Relaxed structures from a DFT study of gaseous LaH(tBu)2; name: bis(tert-butyl)hydridolanthanum

They can include metastable forms and fragments. An ion may have rearranged or come apart. Learned potentials proposed many of the starting structures.

The neutral form of LaH(tBu)2 (8 C, 19 H and 1 La atoms, singlet), relaxed in ωB97X-D3(BJ):
28
pbc="F F F"
La 0.541 -0.139 1.18
H 1.724 0.423 2.929
C 1.295 -2.545 -0.216
C 1.64 -1.17 -0.765
C 0.624 -0.763 -1.827
C 3.081 -1.069 -1.241
H 1.072 -3.31 -0.987
H 2.092 -2.947 0.434
H 0.349 -2.552 0.401
H 0.855 0.224 -2.263
H -0.41 -0.691 -1.418
H 0.548 -1.485 -2.668
H 3.303 -1.741 -2.097
H 3.322 -0.045 -1.574
H 3.794 -1.325 -0.438
C -1.297 2.159 1.973
C -1.395 1.297 0.719
C -1.737 2.096 -0.529
C -2.337 0.124 0.942
H -2.279 2.526 2.336
H -0.85 1.62 2.84
H -0.661 3.046 1.806
H -2.727 2.596 -0.465
H -1.757 1.46 -1.431
H -0.994 2.892 -0.711
H -2.592 -0.39 0
H -1.915 -0.673 1.622
H -3.288 0.385 1.447

The cation of LaH(tBu)2 (8 C, 19 H and 1 La atoms, charge +1, doublet), relaxed in ωB97X-D3(BJ):
28
pbc="F F F"
La -0.799 -1.359 0.32
H -0.485 -2.033 2.269
C 2.052 -1.483 0.182
C 1.173 -0.954 -0.941
C 0.786 -2.072 -1.903
C 1.684 0.292 -1.644
H 2.853 -2.164 -0.155
H 2.52 -0.667 0.756
H 1.499 -2.099 0.949
H 0.21 -1.7 -2.769
H 0.169 -2.889 -1.43
H 1.647 -2.643 -2.292
H 2.622 0.105 -2.199
H 0.952 0.675 -2.375
H 1.899 1.103 -0.928
C -0.126 1.259 1.606
C -1.398 1.222 0.808
C -1.558 2.126 -0.371
C -2.62 0.659 1.485
H -0.208 2.015 2.412
H 0.08 0.317 2.164
H 0.746 1.524 0.992
H -1.779 3.157 -0.028
H -2.398 1.826 -1.017
H -0.637 2.183 -0.97
H -3.399 0.342 0.768
H -2.388 -0.169 2.187
H -3.097 1.429 2.123

The anion of LaH(tBu)2 (8 C, 19 H and 1 La atoms, charge -1, doublet), relaxed in ωB97X-D3(BJ):
28
pbc="F F F"
La 0.465 -0.527 1.501
H 1.923 0.769 2.59
C 0.144 -1.601 -1.394
C 1.418 -1.062 -0.755
C 2.212 -0.18 -1.702
C 2.247 -2.219 -0.213
H 0.336 -2.368 -2.181
H -0.521 -2.111 -0.658
H -0.457 -0.798 -1.855
H 3.114 0.23 -1.214
H 1.614 0.682 -2.049
H 2.556 -0.721 -2.616
H 2.466 -3.01 -0.966
H 3.216 -1.876 0.195
H 1.731 -2.772 0.612
C -1.651 1.478 2.255
C -1.487 0.898 0.853
C -0.653 1.856 0.01
C -2.82 0.571 0.207
H -2.095 2.501 2.259
H -2.288 0.84 2.893
H -0.678 1.601 2.786
H -1.046 2.899 0.014
H -0.589 1.53 -1.042
H 0.396 1.954 0.377
H -2.687 0.114 -0.79
H -3.399 -0.147 0.815
H -3.467 1.47 0.066

The neutral form of La(tBu)2 (8 C, 18 H and 1 La atoms, doublet), relaxed in ωB97X-D3(BJ):
27
pbc="F F F"
La -0.542 1.254 0.837
C -1.377 -1.361 -0.337
C -1.154 -1.085 1.146
C -2.477 -0.682 1.786
C -0.448 -2.213 1.876
H -2.233 -2.037 -0.535
H -0.485 -1.796 -0.815
H -1.622 -0.436 -0.919
H -2.385 -0.52 2.875
H -3.298 -1.408 1.619
H -2.896 0.268 1.354
H -1.025 -3.162 1.865
H -0.269 -1.957 2.934
H 0.534 -2.428 1.421
C 1.643 2.616 -0.49
C 1.059 1.305 -1
C 1.898 0.144 -0.476
C 0.854 1.278 -2.503
H 1.614 2.697 0.631
H 1.105 3.497 -0.884
H 2.72 2.749 -0.716
H 1.804 0.004 0.631
H 2.987 0.28 -0.638
H 1.607 -0.816 -0.931
H 0.369 0.339 -2.822
H 0.208 2.109 -2.836
H 1.805 1.36 -3.071

The cation of La(tBu)2 (8 C, 18 H and 1 La atoms, charge +1, singlet), relaxed in ωB97X-D3(BJ):
27
pbc="F F F"
La -0.516 1.194 0.792
C -1.353 -1.281 -0.372
C -1.134 -1.075 1.119
C -2.443 -0.66 1.776
C -0.389 -2.189 1.834
H -2.264 -1.857 -0.611
H -0.499 -1.768 -0.865
H -1.521 -0.314 -0.933
H -2.355 -0.544 2.87
H -3.281 -1.352 1.575
H -2.845 0.313 1.369
H -0.961 -3.136 1.849
H -0.181 -1.926 2.886
H 0.576 -2.402 1.346
C 1.608 2.595 -0.497
C 1.05 1.266 -0.992
C 1.854 0.121 -0.395
C 0.818 1.195 -2.491
H 1.547 2.703 0.624
H 1.091 3.465 -0.938
H 2.691 2.717 -0.679
H 1.669 -0.022 0.711
H 2.947 0.278 -0.434
H 1.628 -0.847 -0.864
H 0.361 0.234 -2.779
H 0.147 2 -2.835
H 1.756 1.293 -3.068

The anion of La(tBu)2 (8 C, 18 H and 1 La atoms, charge -1, singlet), relaxed in ωB97X-D3(BJ):
27
pbc="F F F"
La -1.01 1.002 1.055
C 1.591 1.857 -1.363
C 1.225 1.457 0.053
C 1.5 2.564 1.062
C 1.922 0.178 0.502
H 1.049 2.766 -1.679
H 2.68 2.069 -1.487
H 1.336 1.061 -2.086
H 1.094 2.332 2.079
H 2.584 2.744 1.246
H 1.049 3.527 0.758
H 1.838 -0.622 -0.253
H 3.005 0.324 0.721
H 1.491 -0.232 1.445
C -1.115 -0.994 -1.345
C -1.4 -1.278 0.124
C -2.896 -1.164 0.384
C -0.831 -2.608 0.581
H -1.352 0.057 -1.629
H -1.723 -1.623 -2.036
H -0.053 -1.155 -1.597
H -3.289 -0.134 0.192
H -3.158 -1.409 1.43
H -3.516 -1.811 -0.276
H -1.267 -3.477 0.032
H 0.263 -2.652 0.432
H -1.018 -2.78 1.656

The neutral form of LaH(tBu) (4 C, 10 H and 1 La atoms, doublet), relaxed in ωB97X-D3(BJ):
15
pbc="F F F"
La -0.223 -0.594 2.321
H -0.673 -2.644 2.751
C 1.396 0.507 0.123
C -0.015 -0.047 -0.027
C -1.035 1.083 0.031
C -0.184 -0.951 -1.237
H 2.165 -0.264 -0.055
H 1.615 1.359 -0.55
H 1.605 0.92 1.146
H -2.055 0.732 -0.201
H -1.097 1.574 1.037
H -0.808 1.923 -0.656
H -0.022 -0.419 -2.198
H 0.528 -1.794 -1.211
H -1.198 -1.385 -1.276

The cation of LaH(tBu) (4 C, 10 H and 1 La atoms, charge +1, singlet), relaxed in ωB97X-D3(BJ):
15
pbc="F F F"
La 1.872 0.088 -0.74
H 3.288 -0.129 0.743
C 0.021 -0.409 1.348
C -0.333 0.043 -0.047
C -0.557 1.486 -0.345
C -0.702 -1.042 -1.009
H 0.114 0.424 2.061
H -0.693 -1.137 1.766
H 1.011 -0.958 1.4
H -0.935 2.075 0.503
H 0.424 2.046 -0.611
H -1.206 1.667 -1.213
H -1.372 -1.812 -0.595
H -1.139 -0.669 -1.948
H 0.209 -1.672 -1.314

The anion of LaH(tBu) (4 C, 10 H and 1 La atoms, charge -1, singlet), relaxed in ωB97X-D3(BJ):
15
pbc="F F F"
La -0.234 -0.666 2.397
H -0.699 -2.743 2.892
C 1.391 0.515 0.108
C -0.015 -0.054 -0.017
C -1.027 1.082 0.03
C -0.178 -0.92 -1.255
H 2.167 -0.259 -0.024
H 1.603 1.329 -0.622
H 1.59 0.974 1.107
H -2.057 0.73 -0.156
H -1.059 1.598 1.02
H -0.813 1.893 -0.704
H -0.017 -0.356 -2.205
H 0.538 -1.762 -1.257
H -1.19 -1.359 -1.311
